Computed values

compound  system  functional  remark  result
a-InGaZnO4 (cooling rate 270 K/ps)  Zn atom (bonded to 3 O; to 4 O without the defect; 2.38 Å from the defect) at an O vacancy holding two H (charge +2; as one H on metal and a hydroxyl; the missing O was bonded to 1 In, 1 Ga and 2 Zn; nearest metals Ga at 1.8 Å, In at 2.1 Å, Zn at 2.4 Å, Zn at 2.5 Å and In at 3.5 Å)  LAK on r²SCAN geometries  such values missed their lab check; a learned potential made the glass  ⁶⁷Zn C_Q 45.4 MHz
amorphous In-Ga-Zn oxide (In:Ga:Zn = 1:1:4)  Zn atom (bonded to 4 O; 3.90 Å from the defect) at an O vacancy holding one H (charge +1; as H on metal; the missing O was bonded to 4 Zn; nearest metals Zn at 1.9 Å, Zn at 2.1 Å, Zn at 2.4 Å, Zn at 2.8 Å and Zn at 2.9 Å)  r²SCAN  such values missed their lab check; a learned potential made the glass  ⁶⁷Zn C_Q 10.9 MHz; quadrupolar asymmetry parameter η_Q 0.59
a-InGaZnO (In:Ga:Zn = 1:1:2)  Zn atom (bonded to 3 O; to 4 O without the defect; 1.82 Å from the defect) at an O vacancy (charge 0; the missing O was bonded to 3 In and 1 Zn; nearest metals In at 1.8 Å, Zn at 1.8 Å, In at 2.2 Å, In at 2.9 Å and Zn at 3.7 Å)  LAK on r²SCAN geometries  such values missed their lab check; a learned potential made the glass  ⁶⁷Zn C_Q -15.8 MHz
non-crystalline Ga-Zn oxide of metal composition Ga:Zn = 1:2  Zn atom (bonded to 5 O; to 4 O without the defect; 2.51 Å from the defect) at an O vacancy holding two H (charge +2; as one H on metal and a hydroxyl; the missing O was bonded to 1 Ga and 3 Zn; nearest metals Ga at 1.9 Å, Zn at 1.9 Å, Zn at 2.1 Å, Zn at 2.8 Å and Zn at 3.3 Å)  LAK on r²SCAN geometries  such values missed their lab check; a learned potential made the glass  ⁶⁷Zn C_Q 17.6 MHz
non-crystalline In-Zn oxide of metal composition In:Zn = 1:1  Zn atom (bonded to 4 O; 3.51 Å from the defect) at interstitial H (charge -1; as a hydroxyl; nearest metals In at 2.6 Å, Zn at 2.6 Å, In at 2.6 Å, Zn at 2.7 Å and In at 2.9 Å)  LAK on r²SCAN geometries  such values missed their lab check; a learned potential made the glass; it may ionize in a larger cell; metals trap two of the electrons, and in HSE06 such forms are almost never as stable as charge +1  ⁶⁷Zn C_Q 11.4 MHz
a-InGaZnO (In:Ga:Zn = 3:1:2)  Zn atom (bonded to 4 O; 3.95 Å from the defect) at an O vacancy holding one H (charge +1; as H on metal; the missing O was bonded to 3 In; nearest metals In at 2.0 Å, In at 2.3 Å, In at 2.5 Å, Zn at 3.6 Å and In at 3.7 Å)  LAK on r²SCAN geometries  such values missed their lab check; a learned potential made the glass  ⁶⁷Zn C_Q 21.4 MHz
amorphous Ga-Zn oxide (Ga:Zn = 1:1)  Zn atom (with a share of the trapped electrons; neighbours O at 1.98, 2.00 and 2.00 Å; nearest metal Ga at 2.33 Å; 4.2 Å from the defect) at interstitial H (charge -1; as a hydroxyl; nearest metals Zn at 2.3 Å, Ga at 2.3 Å, Ga at 2.5 Å, Ga at 3.2 Å and Zn at 3.3 Å)  LAK on r²SCAN geometries  such values missed their lab check; a learned potential made the glass; it may ionize in a larger cell; metals trap two of the electrons, and in HSE06 such forms are almost never as stable as charge +1; includes a lasting rearrangement of the glass  ⁶⁷Zn C_Q -14.1 MHz; quadrupolar asymmetry parameter η_Q 0.74
a-InGaZnO (In:Ga:Zn = 1:3:6)  Zn atom (bonded to 4 O; 3.62 Å from the defect) at an O vacancy (charge 0; the missing O was bonded to 1 In and 2 Zn; nearest metals Zn at 1.6 Å, Zn at 1.7 Å, In at 1.9 Å, Zn at 3.0 Å and Zn at 3.0 Å)  r²SCAN  such values missed their lab check; a learned potential made the glass  ⁶⁷Zn C_Q 24.7 MHz; quadrupolar asymmetry parameter η_Q 0.57